compound; space group; system; method; remark; substitution energy E_sub [eV]
Cr₂Ba₃S₆; R-3c, #167; Sr on the Ba site (Sr_Ba), 1-in-12 replacement; DFT (PBEsol); not the ground state; 0.18
PbThRb₂S₄; P2/m, #10; Sn on the Pb site (Sn_Pb), 1-in-4 replacement; MS-B86bl; doubtful: it includes the strain energy of another functional's geometry; 0.37
SnGe₃; Cm, #8; Si on the Ge site (Si_Ge) (site 4 of 12), 1-in-36 replacement; r2SCAN+SOC; doubtful: it includes the strain energy of another functional's geometry; 0.13
Pd₉NbHf₂; P4/mmm, #123; Ti on the Hf site (Ti_Hf), 1-in-4 replacement; OFR2; doubtful: it includes the strain energy of another functional's geometry; 0.73
Ni₂LaMgAs₂; C2/m, #12; Cd on the Mg site (Cd_Mg), 1-in-4 replacement; HSE06 hybrid DFT; doubtful: it includes the strain energy of another functional's geometry; 1.46
In7AlAs3Sb5; P3m1; B substituting for Al, 1 in 4; HSE06 hybrid DFT; doubtful: it includes the strain energy of another functional's geometry; 3.64
Al₂CuHf; P4/mmm, #123; Zr on the Hf site (Zr_Hf), 1-in-8 replacement; HSE06 hybrid DFT; -; -0.32
ferroelectric LiNbO3; R3c; Bi substituting for Nb, 1 in 8; HSE06 hybrid DFT; doubtful: it includes the strain energy of another functional's geometry; 7.75
PbB₂Se₄; I422, #97; Bi on the Se site (Bi_Se), 1-in-16 replacement; r2SCAN+rVV10; -; 2.66
La2PtPd3Al4; P-4m2; Si substituting for Al (site 2 of 3), 1 in 16; r2SCAN meta-GGA; -; -0.08
Mg3Zn4Se7; R3m; As substituting for Se (site 7 of 7), 1 in 21; HSE06 hybrid DFT; -; 3.08
Co₄CaP₂; P4₂/mnm, #136; Zr on the Ca site (Zr_Ca), 1-in-4 replacement; r2SCAN meta-GGA; -; -0.97
Ti2GaN; P63/mmc; Ag substituting for Ti, 1 in 16; PET-MAD-S 1.6 (machine-learned potential); -; 3.65
Ni₂Si; P-62m, #189; Al on the Si site (Al_Si) (11-fold site), 1-in-9 replacement; DFT (PBEsol); -; 0.47
Ir₇Nb₅; Pmm2, #25; Cu on the Ir site (Cu_Ir) (site 5 of 5), 1-in-14 replacement; DFT (PBEsol); -; 0.99
Ba2MgAg7; P-4m2; Au substituting for Mg, 1 in 4; r2SCAN+SOC; doubtful: it includes the strain energy of another functional's geometry; -0.35
SnHgCu₂S₂Te₂; Fmm2, #42; Ag on the Hg site (Ag_Hg), 1-in-4 replacement; DFT (PBEsol); -; 0.07
PbPd₂La₂; P4/mbm, #127; Sn on the Pb site (Sn_Pb), 1-in-6 replacement; PET-MAD-S 1.6 (machine-learned potential); -; -0.26
Bi₂SSeCl₂; P3m1, #156; Y on the Bi site (Y_Bi) (next to 3 Cl and 3 Se), 1-in-8 replacement; optB88-vdW; doubtful: it includes the strain energy of another functional's geometry; -4.69
Ga₂Co; Fddd, #70; Fe on the Co site (Fe_Co), 1-in-12 replacement; r2SCAN meta-GGA; -; -0.02
AuRuTi₂; P4/mmm, #123; Ta on the Ti site (Ta_Ti), 1-in-16 replacement; rev-vdW-DF2; doubtful: it includes the strain energy of another functional's geometry; 0.66
Pd₇Ge; Fm-3m, #225; Sn on the Ge site (Sn_Ge), 1-in-4 replacement; r2SCAN meta-GGA; -; -0.65
Ga₄PAs₂Sb; Pm, #6; Se on the As site (Se_As) (site 1 of 2), 1-in-8 replacement; r2SCAN meta-GGA; doubtful: the k-mesh, or the interpolation on it, may be too coarse; 0.24
Zn₂SeMoO₇; P2₁, #4; As on the O site (As_O) (site 6 of 7), 1-in-28 replacement; r2SCAN+D3(BJ); doubtful: it includes the strain energy of another functional's geometry; 6.02
Zr2In9; P-3m1; Ta substituting for Zr, 1 in 6; DFT (PBEsol); -; 2.07
Ru₂O₅; C2/c, #15; N on the O site (N_O) (site 3 of 3), 1-in-20 replacement; mBEEF; doubtful: it includes the strain energy of another functional's geometry; 3.10
NiAuSn6; C2/m; As substituting for Sn (site 3 of 4), 1 in 24; HSE06 hybrid DFT; doubtful: it includes the strain energy of another functional's geometry; -0.09
CoFe₇; I4/mmm, #139; Ni on the Fe site (Ni_Fe) (site 1 of 3), 1-in-28 replacement; BEEF-vdW; doubtful: it includes the strain energy of another functional's geometry; -0.02
Mo₅W₄; I4/mmm, #139; Re on the W site (Re_W), 1-in-12 replacement; PET-OMat-S (machine-learned potential); -; 0.15
super-Cmcm InSb; -; W on the In site (W_In) (site 1 of 2), 1-in-12 replacement; r2SCAN meta-GGA; doubtful: it includes the strain energy of another functional's geometry; 2.64
IrLa₃O₇; Cmcm, #63; Pt on the Ir site (Pt_Ir), 1-in-4 replacement; DFT (PBEsol); -; 0.53
ZnAu₄PdMg₂; P4/mmm, #123; Hg on the Au site (Hg_Au), 1-in-16 replacement; HSE06 hybrid DFT; -; 0.43